Calculations on Zn on C's site in 3C-SiC in F-43m (charge +4, Zn relaxed off the site, like an interstitial beside a vacancy, no free-carrier scattering) with HSE06 (partly with r2SCAN force constants) + T-matrix and Boltzmann transport (remark: the same calculation in r2SCAN missed its lab check on dopants that give free carriers; the defect's scattering is probably a little low; may not be converged in the phonon mesh; from a small supercell, whose images affect the defect strongly) yield a threshold defect concentration (lowering the lattice thermal conductivity at 300 K by 10%) of 1.6e+18 cm⁻³ and a threshold defect concentration (lowering the lattice thermal conductivity at 300 K by 50%) of 3e+19 cm⁻³.
Calculations on the cyclo-CCCH2CH2CCHCH2CH adsorption structure on Ru(0001) with RPBE//rev-vdW-DF2 (remark: the same calculation in rev-vdW-DF2 missed its lab check) yield a formation energy (against CH4(g) and H2(g)) of 9.96 eV.
With r2SCAN-D4//PBE0-D3(BJ), we obtain for the gas-phase reaction HfF3(OH) → HfF2(OH) + F (remark: not checked against measurements) a bond dissociation enthalpy at 298 K of 662.0 kJ/mol.
With TASK on r2SCAN geometries, we obtain for 1.0×10²¹ cm⁻³ As-doped SiC (polytype 4H, P63mc, Si-site dopant fraction 2.08%) (neutral impurity under periodic boundary conditions, cubic-like (k) site surrounded by 4 C, site-symmetry group 3m, cell held at the undoped r2SCAN lattice, without spin-orbit coupling) (remark: the same calculation in HSE06 missed its lab check; another form is close in energy, and other methods may prefer it) an optical effective mass along c (undoped host with as many electrons in rigid bands) of 0.554 m_e and an optical effective mass perpendicular to c (undoped host with as many electrons in rigid bands) of 0.371 m_e.
With r2SCAN+rVV10//rev-vdW-DF2, we obtain for the reaction cyclo[CH2CH2CH2CH2CHCH]* → cyclo[CH2CH2CH2CHCHCH]* + H* on Al-terminated γ-TiAl(110) (remark: the same calculation in rev-vdW-DF2 missed its lab check; the slab's lower magnetic state isn't used) an activation barrier from the adsorbed reactant of 1.26 eV and an energy of the transition state relative to the gas-phase reactant of 0.67 eV.
Calculations on an O atom (bonded to 3 In and 1 Zn; 2.79 Å from the defect) at interstitial H (charge -1; as H on metal; nearest metals Zn at 1.7 Å, Zn at 1.7 Å, Ga at 2.8 Å, Zn at 3.0 Å and In at 3.1 Å) in amorphous In-Ga-Zn oxide (In:Ga:Zn = 5:1:6) with HSE06 on r2SCAN geometries (remark: such values missed their lab check; a learned potential made the glass; usually not the lowest form at this charge) yield a quadrupole coupling C_Q of ¹⁷O of -1.19 MHz.
With ωB97M-V//r2SCAN+rVV10, we obtain for an inhibitor layer of aniline (bound by aniline → C6H6N* + H*, opening a bond of the surface) on amorphous SiO2 with 4.1 Si-CH3 groups/nm² (1.45 nm² of surface per supercell) (remark: r2SCAN+rVV10 missed its lab check on layers' densities and losses; one patch of a glass that a learned potential made; sensitive to the site; the slab may have a lower form; this layer may not form) a saturation coverage (until sites run out or further molecules gain over 1.2 eV less than the first) of 2.8 molecules per nm².
With r²SCAN, we obtain for an O atom (bonded to 2 Ga; to 2 Ga and 1 Zn without the defect; 1.43 Å from the defect) at interstitial H (charge -1; as a hydroxyl; nearest metals Zn at 2.3 Å, Zn at 2.4 Å, Ga at 2.6 Å, Ga at 2.6 Å and Ga at 2.9 Å) in amorphous Ga-Zn oxide (Ga:Zn = 1:2) (remark: such values missed their lab check; a learned potential made the glass; metals trap two of the electrons, and in HSE06 such forms are almost never as stable as charge +1) a quadrupole coupling C_Q of ¹⁷O of -5.61 MHz and a field-gradient asymmetry η of 0.39.
Calculations on aqueous-phase rupture of the Si–O linkage in Si(OSiH3)(OH)2-OSiH3, a cluster mimicking SiO2, by a pair of HF molecules (explicit solvation by 3 extra waters, 1 molar etchant in preassociated form, associative channel) with ωB97M-V/C-PCM//B3LYP-D4 (remark: this method missed its lab check) yield a Gibbs energy barrier at 25 °C (largest rise from the reactants or any minimum reached first) of 70.2 kJ/mol and a log10 of the Eyring rate per bond in s⁻¹ (25 °C, 1 mol/L of preassociated etchant) of 0.5.
With PBEsol + harmonic transition-state theory on rescaled r2SCAN geometries and vibrations, we obtain for migration of the O interstitial in Os in P6_3/mmc (least favorable direction for diffusion, contained in the (001) plane) (remark: the same calculation in r2SCAN missed its lab check on diffusivities; most of the impurity would be trapped at vacancies, so a measured diffusivity would be lower; reaching this path from the most stable site may cost more) a log10 of the diffusivity in m²/s (100 °C) of -35.4, a log10 of the diffusivity in m²/s (400 °C) of -22.4, a log10 of the diffusivity in m²/s (800 °C) of -16.3, an activation energy of diffusion (Arrhenius slope at 400 °C) of 2.17 eV and a log10 of the diffusion prefactor D0 in m²/s (400 °C) of -6.1.
Calculations on Ga on Dy's site in Dy2O3 in Ia-3 (on the 8a site with 6 O neighbours at a mean 2.28 Å) with r2SCAN with HSE06 band edges (remark: the host's gap may be too narrow; the carriers probably lie mostly on the host's atoms; 4f levels left out) yield a transition level above valence band (0/-2) of 4.65 eV and a transition level below conduction band (0/-2) of 0.80 eV.
Calculations on one HF molecule in non-crystalline Si4O5N2 (bottleneck geometry for a single cell: centre to nearest atom of the empty glass 1.91 Å, ring composition 8 Si, 3 N and 5 O, shortest guest–glass separation H···O 1.80 Å) with r2SCAN on r2SCAN+rVV10 geometries (remark: not checked against measurements; a learned potential made the glass; for the intact gas, which may also react with the glass) yield a barrier to permeation (highest point of the easiest path through the glass, relative to the free gas) of 0.75 eV and a barrier to diffusion (highest point of the easiest path through the glass, relative to the lowest site) of 1.12 eV.
Calculations on SiH4 adsorbed on bare WC(0001), ending in W (coverage 1.14 per nm², intact) with r2SCAN+rVV10 (remark: this method missed its lab check; at best metastable, as a reacted form is lower in r2SCAN+rVV10) yield an adsorption energy (negative if bound) of -3.02 eV.
With DLPNO-CCSD(T)/CBS//B3LYP-D4 plus ωB97M-V/SMD solvation, we obtain for the aqueous cleavage of the Si-Si bond of SiH2-SiH2 in the ring SiH2(SiH2)3 (a cluster model of amorphous silicon) by water (direct mechanism in pure water, no adduct, 3 extra explicit H2O) (remark: this method missed its lab check) a Gibbs energy barrier at 25 °C (largest rise from the reactants or any minimum reached first) of 103.4 kJ/mol and a log10 of the Eyring rate per bond in s⁻¹ (25 °C, in pure water) of -5.3.
With r2SCAN+rVV10, we obtain for the reaction hexyne → C6H9* + H* (by C-H scission; hexyne = 3-hexyne) on bare Pt(111) (1.07 nm² cell) (remark: this method missed its lab check on barriers; its electronic state is in doubt) an activation barrier (from the adsorbed state) of 0.84 eV and a transition-state energy (relative to the separated reactants) of -2.42 eV.
With ωB97M-V//ωB97X-D3(BJ), we obtain for the dissociation of VI4⁻ into VI3 and I⁻ in the gas phase (remark: not checked against measurements; unsure, as CCSD(T) disagrees) a dissociation energy at 0 K of 2.96 eV.
With CCSD(T)//PBE0-D3(BJ), we obtain for the gas-phase reaction GeH3(tBu) → GeH4 + Me2C=CH2 (remark: not checked against measurements) a reaction enthalpy at 298 K of 91.1 kJ/mol.
With r2SCAN + transition-state theory with r2SCAN vibrations, we obtain for the Al self-interstitial (Al_{i}) in LuAl3 in Pm-3m (remark: this method missed its lab check on diffusion in compounds; the barrier is too low for transition-state theory) a log10 of the defect's own diffusion coefficient in cm²/s at 300 °C of -4.0.
With ωB97X-D3(BJ), we obtain for the product complex of the gas-phase ligand exchange InF3 + Al(CH3)2Cl → InClF2 + Al(CH3)2F (singlet) an entropy at 298 K and 1 bar relative to the separated reactants of -169.5 J/(mol K), a In-C distance (additional bond between the two reactants) of 2.20 Å, a In-C Mayer bond order (additional bond between the two reactants) of 0.78, a F-Al distance (additional bond between the two reactants) of 1.74 Å, a F-Al Mayer bond order (additional bond between the two reactants) of 0.79 and a total Hirshfeld charge on the first reactant's atoms of -0.20 e.
Calculations on the gas-phase dissociative ionization e⁻ + SeEtF → SeEt + F⁺ + 2 e⁻ with B2GP-PLYP-D3(BJ)//ωB97X-D3(BJ) (remark: not checked against measurements) yield a thermochemical threshold energy at 0 K of 20.78 eV.
With r2SCAN with HSE06 band edges, we obtain for a substitutional W impurity (W_{Si}) in diamond cubic Si in Fd-3m (at the chemical-potential limit giving the lowest formation energy, Δμ(W) = -0.93 eV, Δμ(Si) = 0 eV (elemental references)) (remark: not checked against measurements) a formation energy with Fermi level at valence band top (charge +2) of 5.17 eV, a formation energy with Fermi level at valence band top (charge 0) of 4.53 eV, a formation energy with Fermi level at valence band top (charge -1) of 5.62 eV and a formation energy with Fermi level in mid gap of 4.53 eV.
With r2SCAN ΔSCF on r2SCAN+rVV10 geometries, we obtain for a C atom (in C5HF6O2, which has no bond to the surface; bonded to H and 2 C) of reacted hexafluoroacetylacetone (enol) (split into C5HF6O2 (with no bond to the surface) and H (on O)) on surface-hydroxylated (0001) α-Al2O3 (areal density of bridging OH = 15.3 nm⁻²) (coverage 0.73 × 10¹⁴ cm⁻²) (remark: its lab check passed, but had no case like this; other products may be lower) a core-level C 1s binding energy (from the vacuum level of the adsorbate-free surface, calibrated to one measured line) of 288.96 eV.
Calculations on a free-standing (001) slab of monoclinic (P21/c) ZrO2 with 8 cation layers (equilibrium in-plane lattice, per-area values based on the as-cut area, adsorbate-free) with r2SCAN+rVV10 (remark: not checked against measurements) yield a spacing between cation layers 1 and 2 (counted from the surface, mean of both faces) of 2.628 Å, a spacing between cation layers 2 and 3 (counted from the surface, mean of both faces) of 2.711 Å, a spacing between cation layers 3 and 4 (counted from the surface, mean of both faces) of 2.641 Å and a spacing between cation layers 4 and 5 (counted from the surface, mean of both faces) of 2.695 Å.
With RPBE//r2SCAN+rVV10, we obtain for an inhibitor layer of ethanol (bound by EtOH → C2H5O* + ½ H2) on Mo(110) (clean surface) (1.54 nm² of surface per supercell) (remark: r2SCAN+rVV10 missed its lab check on layers' densities and losses) a reaction energy per added molecule (from 5.2 to 5.9 per nm²) of 0.92 eV and a reaction energy per added molecule (from 5.9 to 6.5 per nm²) of 1.12 eV.